DFT results

| Crystal | Space group | Theory | Remark | Volume [Å³ per atom] |
|---|---|---|---|---|
| BiAuO2 | P4mm, #99 | MACE-MPA-0 (machine-learned potential) | doubtful: it relaxed to a cell whose proportions differ from the given one's by over 8% | 17.5 |